First-principles data

formula  symmetry  functional  remark  m$_e$* [m₀]
MgBi$_2$F$_8$  #12  rVV10  -  1.41
SrCuBiTe$_3$  #11  AK13  -  0.50
ordered Cd$_{0.75}$Mg$_{0.25}$S$_{0.5}$Te$_{0.5}$  #160  rMS-RPBEl  -  0.13
Cs$_3$Rb$_3$Zn$_2$HgTe$_3$  #44  DFT-PBEsol  doubtful  0.32
B7NP6  R3  TASK  -  0.31
Cs$_2$AgPBr$_6$  #225  DFT-PBEsol  doubtful: the gap is so narrow that the bands may be inverted  0.23
ScPOTeSe2  P1  DFT-PBEsol  -  0.84
K$_2$LaYTe$_4$  #10  DFT-PBEsol  doubtful  0.49
GaB$_3$N$_2$P$_2$  #44  PBEsol+D3(BJ)  -  0.56
ordered Cs$_{0.25}$K$_{0.25}$Rb$_{0.5}$MgAs  #107  DFT-PBEsol  -  0.14
Cd3Mg3S2Se4  P3m1  DFT-PBEsol  -  0.15
Ca2LaTaO6  P21/c  r2SCAN+D3(BJ)-ATM  -  1.19
ordered Mg$_{0.5}$Hg$_{0.5}$O  #166  DFT-r2SCAN  doubtful  0.48
Au$_2$AsPSe$_8$  #1  optB88-vdW  doubtful  0.55
LaBiO$_2$Se  #11  LDA (VWN)  -  0.84
ordered Hf$_{0.25}$Zr$_{0.75}$S$_2$  #6  rVV10  doubtful  0.56
LiCdSeCl  R3m  DFT-r2SCAN  -  0.21
LiCdInSe$_3$  #8  DFT-r2SCAN  -  0.18
NaRhSe$_2$  #160  DFT-r2SCAN  -  0.29
SrAgSeCl  #129  MGGAC  -  0.33
ordered Sn$_{0.5}$Ge$_{0.5}$S$_{0.25}$Te$_{0.75}$  #6  DFT-r2SCAN  -  0.20
Tl$_3$FBr$_2$  #71  LDA (VWN)  -  0.31
CsCuSi$_2$  #131  DFT-r2SCAN  -  0.29
CaMgC3  Pmn21  r2SCAN+D3(BJ)-ATM  -  0.57